Simulation summary

rutile TiO$_2$ ((100) film at +0.5% biaxial strain, space group Pnnm, the ideal rutile cell's axes, single domain at 0 K and fixed strain) was studied in DFT (LDA) (remark: the same calculation in r2SCAN+rVV10 missed its lab check; undoped rutile TiO2 comes out much too soft), where its mean static permittivity equals 299, its static permittivity normal to the film equals 207, its static permittivity along a equals 207, its static permittivity along b equals 246 and its static permittivity along c equals 445. Within DFT (LDA), rutile TiO$_2$ ((100) film strained 25% of the way to the lattice of WO2, space group Pnnm, the ideal rutile cell's axes, single domain at 0 K and fixed strain) (remark: the same calculation in r2SCAN+rVV10 missed its lab check; undoped rutile TiO2 comes out much too soft) is found to have a mean static permittivity of 203, a static permittivity normal to the film of 154, a static permittivity along a of 154, a static permittivity along b of 202 and a static permittivity along c of 252. Within DFT-PBEsol, P21/c-phase Hf$_{0.5}$Zr$_{0.5}$O$_2$ with an uncompensated oxygen-vacancy concentration of 1.56% of oxygen sites (ε$_{xx}$ = ε$_{yy}$ = -2% referred to the polar phase's (001) plane, this phase's own lowest-energy orientation, one SQS realization, Hf$_{16}$Zr$_{16}$O$_{63}$) (remark: not checked against measurements) is found to have a mean static permittivity (at fixed strain) of 18.5, a static permittivity normal to the film (at fixed strain, with its long axis along the film's normal and its twofold axis in the film's plane) of 15.6, a mean optical permittivity of 5.37, a lowest principal static permittivity (at fixed strain) of 15.3, a middle principal static permittivity (at fixed strain) of 19.4 and a highest principal static permittivity (at fixed strain) of 20.8. tetragonal (P42/nmc) HfO2 with Y on 12.5% of the cation sites and Nb on 12.5% of the cation sites (stress-free, one quasi-random Hf24Y4Nb4O64 cell) was studied in DFT-r2SCAN (remark: the same calculation in r2SCAN+rVV10 missed its lab check; the tetragonal cell is distorted, and is tetragonal only on average), where its mean static permittivity (at fixed strain) equals 39.2, its lowest principal static permittivity (at fixed strain) equals 21.4, its middle principal static permittivity (at fixed strain) equals 44.9 and its highest principal static permittivity (at fixed strain) equals 51.3.